First-principles data

Ge1 O8 Sn2 Ti1 (space group Cmm2) | PBE | calculated direct gap Eg,dir: 1.857 eV
lead tin titanium oxide Pb₃SnTi₂O₉ (space group Cmmm) | LDA+U | mean atomic volume: 13 Å3/atom
tantalum niobium nitride TaNbN₂ (space group P6̄m2), pressure: 6 GPa | PBEsol | lattice parameter a: 2.936 angstrom | lattice parameter c: 5.505 angstrom | D_calc: 12.20 g cm⁻³ | average nearest-neighbour interatomic distance: 2.182 angstrom | shortest N–X distance (X in the first shell): 2.180 angstrom | maximum distance from N to its first-shell neighbors: 2.187 angstrom
Co1 Ge1 Ru5 Si2 (space group Amm2) | PET-OMat-S (machine-learned potential) (remark: without LO-TO splitting) | highest phonon wavenumber at q = 0 (without LO–TO splitting): 441 cm-1
Ge2 N8 Si2 Sn1 Zr1 (space group Pm), ε_biax = -1.5% in the (010) plane | PET-OMAD-S (machine-learned potential) | mean atomic volume: 13 Å3/atom
RuCoNiSi6 (space group I4mm) | PBEsol | density of states N(E) averaged over approximately EF ± 0.2 eV: 0.367 states/eV per atom
Cl2 Mg1 Na4 Te2 (space group I4/mmm) | PBE | lattice parameter a: 5.890 angstrom | lattice parameter c: 13.70 angstrom | D_calc: 3.091 g cm⁻³ | average nearest-neighbour interatomic distance: 2.796 angstrom
HgSiN2 (space group P3m1) | MACE-MPA-0 (machine-learned potential) (remark: without LO-TO splitting) | highest phonon wavenumber at q = 0 (without LO–TO splitting): 999 cm-1
HfSSe, sheet | PBEsol | IP: 5.7 eV
K2 Li2 Se3 Te1 (space group P3m1), pressure: 0.5 GPa | WC | hole conductivity effective mass (directional harmonic mean): 1.016 m_e
Fe3 Ge1 O1 S4 (space group P6̄m2), lattice parameters set to V₃GeS₄O values | PBEsol | density of states N(E) averaged over approximately EF ± 0.2 eV: 1.069 states/eV per atom | spin polarization near the Fermi level: -50.82 % | largest local magnetic moment (spin contribution): 3.194 μB
titanium niobium oxide TiNbO₄ (space group Cmmm), [001]–[010] shear strain: +1.5% | PBEsol | average nearest-neighbour interatomic distance: 1.982 angstrom | shortest Ti–X distance (X in the first shell): 1.970 angstrom | maximum distance from Ti to its first-shell neighbors: 1.988 angstrom
ScCd intermetallic (space group Pm3̄m), lattice parameters set to ScAg values | PET-OMat-S (machine-learned potential) | compression modulus: 96 GPa
magnesium niobate (space group P4̄2₁m) | PBE | hole conductivity effective mass (directional harmonic mean): 2.325 m_e | ΔE vs. P42/mnm order: -0.205 meV/atom
CdSn3O4, sheet | LDA (remark: doubtful) | IP: 4.5 eV
vanadia (space group I4/mmm) | PBE | density of states N(E) averaged over approximately EF ± 0.2 eV: 0.311 states/eV per atom
cubic CsSnBr3 (space group Pm-3m), +0.5% biaxial strain in the (110) plane | r2SCAN (remark: doubtful: the result may have an error that comes from the set-up or the analysis) | CBM effective mass: 0.14 m_e
C5 Ge1 Si4 Sn2 (space group Cm) | optB86b-vdW | density of states N(E) averaged over approximately EF ± 0.4 eV: 0.081 states/eV per atom
cadmium silicon phosphide (space group P4̄m2), pressure: 2 GPa | MACE-MPA-0 (machine-learned potential) | mean atomic volume: 22 Å3/atom
GeSnS2Se2, sheet, +2.4% uniaxial strain along a shortest lattice vector | LDA | CBM effective mass: 0.35 m_e
PdNi3Ge2Si2 (space group Pm), +2.4% biaxial strain in the (100) plane | PBEsol | maximum distance from Si to its first-shell neighbors: 2.851 angstrom | strain along the (100) plane normal: -2.220 %
C1 Hf3 N2 (space group P2/m), ε_biax = +3% in the (100) plane | r2SCAN | maximum distance from Hf to its first-shell neighbors: 2.353 angstrom | strain along the (100) plane normal: -1.594 %
VFe₅Co₄ intermetallic (space group P4/mmm) | PET-OMat-S (machine-learned potential) | stiffness matrix element C44: 105.0 GPa
manganese vanadium oxide MnVO₃ (space group R3c) | r2SCAN (remark: doubtful: it relaxed to a cell whose proportions differ from the given one's by over 8%) | total magnetic moment per atom: 0.5 Bohr magnetons per atom
monoclinic double perovskite strontium gadolinium tantalate | PBE+U | total magnetic moment per atom: 0.7 Bohr magnetons per atom
Mo6 Pb1 S4 Se4 (space group P1̄), ε_biax = -0.5% in the (001) plane | GFN1-xTB (tight binding) | elastic strain energy: 0.312 meV/atom | average in-plane normal stress (+ tensile, − compressive): -0.409 GPa
Al2 In3 N1 P4 (space group R3m) | GFN1-xTB (tight binding) | Hill-averaged shear modulus GH: 26.61 GPa | Hill Young's modulus EH: 70.53 GPa | stiffness matrix element C11: 109.5 GPa | stiffness matrix element C12: 50.90 GPa | stiffness matrix element C13: 42.12 GPa | stiffness matrix element C33: 115.4 GPa
Mg6 O5 S1 (space group P2/m), uniaxial [010] strain of -0.75% | MACE-MPA-0 (machine-learned potential) | elastic strain energy: 0.390 meV/atom | uniaxial normal stress (compression negative): -1.538 GPa
cadmium beryllium fluoride CdBeF₄ (space group Cmmm) | HSE06@PBE | calculated band-gap energy: 6.0 eV
scandium gallium oxide ScGaO₃ (space group R32) | GLLB-SC (remark: doubtful) | hole conductivity effective mass (directional harmonic mean): 1.711 m_e
ScSbSeTe2, sheet | MACE-MPA-0 (machine-learned potential) | average in-plane Young's modulus Y2D: 50.54 N/m
WMo3 (space group C2/m), -1.5% biaxial strain in the (010) plane, other dimensions held | EAM (force field) | elastic strain energy: 15.51 meV/atom | average in-plane normal stress (+ tensile, − compressive): -10.87 GPa